crystal  case  method  remark  result
a-SiO2 (4.1 OH/nm²)  reaction O-H* + Ru(EtCp)2 → O-Ru(EtCp)* + EtCpH (Ru(EtCp)2 = bis(ethylcyclopentadienyl)ruthenium) at a full inhibitor layer of (tert-butyl)(dimethylamino)dimethylsilane (bound by SiMe2(tBu)(NMe2) + H* → SiC6H15* + C2H7N; 2.1 per nm²), 1.45 nm² of surface per supercell  r²SCAN+rVV10  not checked against measurements; an unconfirmed saddle; one patch of a glass that a learned potential made; the slab has a lower form  TS energy relative to separated reactants 1.53 eV; transition-state energy relative to the adsorbed state 2.34 eV
H/O/TiN(111) with a full O layer on the next-layer N sites and an H:O ratio of 1:3, H sitting on O  reaction O-H* + Ru(tmm)(CO)3 → O-Ru(CO)3(tmm·H)* (Ru(tmm)(CO)3 = tricarbonyl(trimethylenemethane)ruthenium) at a full inhibitor layer of 3-hexyne (bound by hexyne + H* → C6H11*; 3.1 per nm²), 1.62 nm² of surface per supercell  r²SCAN+rVV10  not checked against measurements; a structure isn't fully relaxed; from a constrained structure, not a true saddle; other bonds change too  TS energy relative to separated reactants 2.82 eV; transition-state energy relative to the adsorbed state 3.27 eV; TS energy on the inhibited surface relative to that on the uninhibited surface, each at its best site 1.98 eV
bare Cu(100) slab  reaction Ru(EtCp)2 → C14H17Ru* + H* (by C-H scission; Ru(EtCp)2 = bis(ethylcyclopentadienyl)ruthenium) at a full inhibitor layer of aniline (bound by aniline → C6H6N* + ½ H2; 3.9 per nm²), 1.01 nm² of surface per supercell  optB88-vdW//r²SCAN+rVV10  not checked against measurements  TS energy relative to separated reactants 1.88 eV; TS energy on the inhibited surface relative to that on the uninhibited surface, each at its best site 1.76 eV; reaction energy from the separated reactants to the adsorbed products 1.51 eV
wurtzite CoO(0001) with 5.7 bridging OH per nm² (a model of cobalt's native oxide)  reaction Ru(tmm)(CO)3 → Ru(tmm)(CO)2* + CO (Ru(tmm)(CO)3 = tricarbonyl(trimethylenemethane)ruthenium) at a full inhibitor layer of ethanol (bound by EtOH + OH* → C2H5O* + H2O; 5.7 per nm²), less one molecule per cell,, 1.40 nm² cell  r²SCAN+rVV10  not checked against measurements; from a constrained structure, not a true saddle  TS energy relative to separated reactants 2.15 eV; transition-state energy relative to the adsorbed state 2.57 eV; TS energy on the inhibited surface relative to that on the uninhibited surface, each at its best site 1.46 eV
bare W(110) slab  reaction C3H7O* + H2O → iPrOH + OH* at a full inhibitor layer of isopropanol (bound by iPrOH → C3H7O* + ½ H2; 4.0 per nm²), 1.48 nm² of surface per supercell  RPBE//r²SCAN+rVV10  r2SCAN+rVV10 missed its lab check on layers' densities and losses; the top comes before the co-reactant splits  TS energy relative to separated reactants 0.25 eV
fluorine-functionalized amorphous HfO2 at a coverage of 6.7 F/nm²  reaction MoO2Cl2 → MoO2Cl* + Cl* (with one of the surface's O pulled off it and onto the Mo in the product's settled form), 1.19 nm² of surface per supercell  HSE06-D3(BJ)//r²SCAN+rVV10  r2SCAN+rVV10 missed its lab check on barriers; one patch of a glass that a learned potential made; the slab has a lower form  TS energy relative to separated reactants -1.06 eV
bare Ru(0001) slab  reaction Ta(NMe2)5 → Ta(NMe2)4* + NMe2* (Ta(NMe2)5 = pentakis(dimethylamido)tantalum) at a full inhibitor layer of bis(dimethylamino)dimethylsilane (bound by SiMe2(NMe2)2 → SiC6H17N2* + ½ H2; 1.9 per nm²), less one molecule per cell,, 1.57 nm² of surface per supercell  r²SCAN+rVV10  not checked against measurements; the inhibitors move aside, over an unknown barrier; the top may be a constrained point on the way into the layer  TS energy relative to separated reactants 0.28 eV; TS energy on the inhibited surface relative to that on the uninhibited surface, each at its best site 2.60 eV
amorphous Si3N4 with 4.3 NH2 and 4.3 NH per nm²  reaction C11H19O2* + H2O → Hthd + OH* at a full inhibitor layer of 2,2,6,6-tetramethyl-3,5-heptanedione (enol) (bound by Hthd + NH2* → C11H19O2* + NH3; 1.7 per nm²), 1.16 nm² cell  r²SCAN+rVV10  this method missed its lab check on layers' densities and losses; its edge-sharing tetrahedra may be unusually reactive; one patch of a glass that a learned potential made; the slab has a lower form  TS energy relative to separated reactants 0.54 eV; overall energy change of reaction from isolated reactants to isolated products 0.04 eV
amorphous Al2O3 with 7.2 F per nm²  reaction F* + MoCl5 → Cl* + MoFCl4 at a full inhibitor layer of aniline (bound by aniline → aniline*; 0.9 per nm²), 1.11 nm² cell  r²SCAN+rVV10  not checked against measurements; from a constrained structure, not a true saddle; one patch of a glass that a learned potential made; the products lie above the transition state; the slab has a lower form  TS energy relative to separated reactants -0.44 eV; TS energy on the inhibited surface relative to that on the uninhibited surface, each at its best site 0.11 eV
bare cubic TaN(100), distorted  reaction [C5H4N]* + HfCl4 → Cl* + [C5H4N]HfCl3* at a full inhibitor layer of pyridine (bound by pyridine → C5H4N* + ½ H2; 5.2 per nm²), 1.54 nm² cell  r²SCAN+rVV10  not checked against measurements; from a constrained structure, not a true saddle; the ideal slab's distortion is peculiar to this cell; the reference layer relaxed to a lower form  TS energy relative to separated reactants 3.53 eV
amorphous MoO3, OH coverage 4.1 nm⁻² (native MoOx model)  reaction MoCl5 → MoCl4* + Cl* at a full inhibitor layer of acetic acid (bound by AcOH + OH* → C2H3O2* + H2O; 4.1 per nm²), less one molecule per cell,, 1.46 nm² of surface per supercell  rev-vdW-DF2//r²SCAN+rVV10  not checked against measurements; a structure isn't fully relaxed; from a constrained structure, not a true saddle; may be too low, as electrons probably enter the slab's coarsely sampled conduction band; one patch of a glass that a learned potential made; the reference layer relaxed to a lower form  TS energy relative to separated reactants -0.56 eV; TS energy on the inhibited surface relative to that on the uninhibited surface, each at its best site 0.19 eV